Q: What does r2SCAN meta-GGA give for a Ga atom (bonded to 4 O; 2.36 Å from the defect) at interstitial H (charge +1; as a hydroxyl; nearest metals Ga at 2.4 Å, In at 2.7 Å, Ga at 2.8 Å, In at 2.8 Å and In at 2.8 Å) in amorphous In-Ga-Zn oxide (In:Ga:Zn = 4:2:3) (remark: such values missed their lab check; a learned potential made the glass)?
A: The C_Q (e²qQ/h) of ⁷¹Ga is -18.1 MHz and the asymmetry parameter of the nuclear quadrupole interaction is 0.85.

Task: estimate the LAK on r2SCAN geometries result for a Ga atom (bonded to 4 O; 3.47 Å from the defect) at an O vacancy (charge 0; the missing O was bonded to 2 In and 1 Ga; nearest metals In at 1.9 Å, In at 1.9 Å, Ga at 3.0 Å, In at 3.1 Å and Ga at 3.5 Å) in a-InGaZnO4 (remark: such values missed their lab check; a learned potential made the glass).
Answer: C_Q (e²qQ/h) of ⁷¹Ga 15.9 MHz

Q: What does HSE06 on r2SCAN geometries give for a Ga atom (bonded to 4 O; 3.84 Å from the defect) at an O vacancy (charge 0; the missing O was bonded to 3 In; nearest metals In at 1.4 Å, In at 2.1 Å, In at 2.2 Å, In at 3.2 Å and In at 3.6 Å) in non-crystalline In–Ga–Zn oxide with [In]:[Ga]:[Zn] = 10:1:1 (remark: such values missed their lab check; a learned potential made the glass)?
A: The C_Q (e²qQ/h) of ⁷¹Ga is -11.2 MHz.

Q: What does HSE06 on r2SCAN geometries give for a Ga atom (bonded to 4 O and 1 H; to 5 O without the defect; 1.73 Å from the defect) at an O vacancy holding two H (charge 0; as two H on metals; the missing O was bonded to 1 In, 1 Ga and 2 Zn; nearest metals Zn at 1.9 Å, Ga at 1.9 Å, Zn at 2.2 Å, In at 2.8 Å and Ga at 3.4 Å) in non-crystalline In–Ga–Zn oxide with [In]:[Ga]:[Zn] = 3:1:2 (remark: such values missed their lab check; a learned potential made the glass)?
A: The C_Q (e²qQ/h) of ⁷¹Ga is 10.4 MHz.